{"compound": "reaction Ir(MeCp)(cod)* → Ir(cod)* + (MeCp)* on Ir(100)", "system": "cod: 1,5-cyclooctadiene", "method": "harmonic transition-state theory on rev-vdW-DF2", "remark": "this method missed its lab check on barriers; the path may rise further; only an estimate, as no saddle converged", "log10 of the forward rate coefficient in s⁻¹ at 200 °C": 11.5, "log10 of the forward rate coefficient in s⁻¹ at 300 °C": 11.7, "log10 of the forward rate coefficient in s⁻¹ at 400 °C": 11.8, "log10 of the site-normalized backward rate constant in s⁻¹ at unit coverages, 300 °C": -23.8, "log10 of the reactive sticking probability at 300 °C": 0.0}
{"compound": "chd* → cyclo[CH2CHCHCHCHCH]* + H* on Ru(0001) with 11.8 F nm⁻² preadsorbed", "system": "1.02 nm² cell, chd: 1,3-cyclohexadiene", "method": "harmonic transition-state theory on RPBE//rev-vdW-DF2", "remark": "includes a transfer of charge that depends on the cell, and is probably overstated; the barrier may be too low, as DFT didn't follow the whole path; may be too fast, as any rise to the separated fragments isn't counted", "log10 of the forward rate coefficient in s⁻¹ at 200 °C": -0.8, "log10 of the forward rate coefficient in s⁻¹ at 300 °C": 1.4, "log10 of the forward rate coefficient in s⁻¹ at 400 °C": 3.0}
{"compound": "the reaction Rh(cod)(Cp)* → Rh(cyclo[CCHCHCHCH])(cod)* + H* on Rh(100)", "system": "cod: 1,5-cyclooctadiene", "method": "harmonic transition-state theory on optB88-vdW//rev-vdW-DF2", "remark": "the same calculation in rev-vdW-DF2 missed its lab check on barriers", "log10 of the forward rate coefficient in s⁻¹ at 200 °C": 5.6, "log10 of the forward rate coefficient in s⁻¹ at 300 °C": 6.9, "log10 of the forward rate coefficient in s⁻¹ at 400 °C": 7.7, "log10 of the reactive sticking probability at 300 °C": 0.0}
{"compound": "reaction MoH2Cp2* → MoH2(Cp)* + (Cp)* on Mo(110) precovered with 1.1 (Cp) per nm²", "system": "cell cross-section 1.75 nm^2", "method": "harmonic transition-state theory on r2SCAN+rVV10//rev-vdW-DF2", "remark": "the same calculation in rev-vdW-DF2 missed its lab check on clean surfaces' barriers; an adsorbate's ring lies on the surface, and has nearly left its metal; it may split as it lands; may be too fast, as any rise to the separated fragments isn't counted", "log10 of the forward rate coefficient in s⁻¹ at 200 °C": 10.6, "log10 of the forward rate coefficient in s⁻¹ at 300 °C": 11.0, "log10 of the forward rate coefficient in s⁻¹ at 400 °C": 11.3}